Calculated properties

DFT-HSE06 gives monoclinic La₂BrCl₅ (space group Pm) a calculated Eg^dir of 5.43 eV.

a test of r2SCAN's magnetic order (no splitting calculated) gives TlCuAuO4 (space group C2/c) an average altermagnetic splitting ⟨ΔE⟩ from HSE06 of 0.000 eV.

DFT-r2SCAN gives Ru2FeSi (space group Fm-3m) a density ρ of 9.38 g/cm3, a cohesion energy of 5.94 eV per atom and a DOS at EF of 0.51 per eV per atom.

r2SCAN+rVV10 predicts that orthorhombic Ba₃PbS₄ (space group Pmmm) has a net magnetization of 0.00 Bohr magnetons per atom.